With ωB97X-D3(BJ), we obtain for a ligand-transfer intermediate in the gas-phase reaction Sc(CH₃)Br₂ + Al(CH₃)₃ → Sc(CH₃)₂Br + Al(CH₃)₂Br (in the singlet state, with the new bonds and those yet to be cleaved) a d(Sc–Br) for the bond broken by the reaction of 2.55 Å, a Mayer bond order of the reaction's scissile Sc–Br bond of 0.68, a d(Al–C) for the bond broken by the reaction of 2.08 Å, a Mayer bond order of the reaction's scissile Al–C bond of 0.66, a Sc-C bond distance (bond that forms during the reaction) of 2.27 Å and a Mayer bond order for the scandium–carbon bond established in the course of the reaction of 0.56. With PBEsol with a finer k-mesh on r2SCAN+rVV10 geometries, we obtain for a zero-bias MIM junction of FE ZrO₂(001) (Pca2_1) with Zr(0001) on both sides (8-cation-plane film, Zr (hcp) strained to match, abrupt contacts, single-domain state, P vs. cubic fluorite) (remark: the same calculation in r2SCAN+rVV10 missed its lab check; the electrode is strained by up to 6.2%; an electrode reconstructed; includes any change in the interface's bonding) a change in the interfacial barrier EC − EF on ferroelectric switching (P away from minus toward the electrode) of 0.14 eV. Calculations on an O atom (bonded to 2 In and 2 Zn; 3.92 Å from the defect) at an O vacancy holding one H (charge -1; as H on metal; the missing O was bonded to 3 In and 1 Zn; nearest metals In at 1.6 Å, In at 2.0 Å, Zn at 2.3 Å, In at 2.7 Å and In at 3.6 Å) in amorphous InZnO_x (In/Zn = 1/3) with r2SCAN (remark: such values missed their lab check; a learned potential made the glass; it may ionize in a larger cell; metals trap two of the electrons, and in HSE06 such forms are almost never as stable as charge +1) yield a C_Q(¹⁷O) of -1.59 MHz and a ηQ of 0.89. With rev-vdW-DF2, we obtain for gaseous InC6H16NO in the saturated vapor over solid In2(dmae)2(Me)4 (molecular crystal, space group Pna21) (remark: this method missed its lab check on differences between like compounds; melting and decomposition are ignored; this method overstates metal-organics' vapor pressures, on average over tenfold; this functional's sublimation energies depend on the pseudopotentials) a yi at T_sat(1 Torr) of 0.0013.